DFT-PBEsol predicts that ZrCd2 (I41/amd) (-1.5% biaxial strain in the (001) plane) has a density of states within about 0.4 eV of the Fermi energy of 0.862 states/eV per atom, a strain energy per atom of 3.421 meV atom⁻¹ and a mean in-plane stress (negative in compression) of -1.732 GPa. HSEsol predicts that In2MnZnF6 (Fm-3m) (-1% uniaxial strain along [110]) has a largest on-site spin moment of 4.435 μ_B. DFT-PBEsol gives cubic double perovskite Ba2BiTaO6 an energy difference ΔE with respect to the Pmm2 phase of -108.3 meV atom⁻¹. DFT-PBEsol predicts that HfTi2MoC2N2 (P1) has a density of states within about 0.4 eV of the Fermi energy of 0.369 states/eV per atom and a relative energy E_rel (reference: Imm2 ordering) of -8.093 meV atom⁻¹. DFT (LDA) predicts that ordered In0.8Ga0.2P0.8As0.2 (R3m) (remark: doubtful: it includes the strain energy of another functional's geometry) has a formation enthalpy of -0.2 eV per atom. DFT-r2SCAN gives Sc3TaCo4 (P4/mmm) (-2% biaxial strain in the (001) plane) a mean atomic volume of 15 A^3/atom. DFT (LDA) gives C3H9ClSi (P21/m) (+3.6% shear strain between [001] and [010]) a calculated electronic band gap of 5.5 eV. PET-OMat-S (machine-learned potential) predicts that CoPtAs (F-43m) (remark: without LO-TO splitting) has an ω_max(Γ) of 218 1/cm. DFT-r2SCAN gives CsOsF6 (R-3m) (+0.5% uniaxial strain along [1-100]) a mean atomic volume of 18 A^3/atom. r²SCAN+rVV10 predicts that ZrVS3Se (Pm) (+1.5% uniaxial strain along [010]) has a density of states within about 0.2 eV of the Fermi energy of 0.316 states/eV per atom, a spin polarisation near the Fermi level of 81.62 % and a largest on-site spin moment of 1.316 μ_B. DFT-PBEsol predicts that Sb7O5F11 (C2) (remark: doubtful) has a harmonic average of the effective mass of holes over crystal directions of 3.529 mₑ. vdW-DF predicts that Pb2Se3 (R-3c) (-1% biaxial strain in the (0001) plane) has a density of states within about 0.2 eV of the Fermi energy of 0.887 states/eV per atom.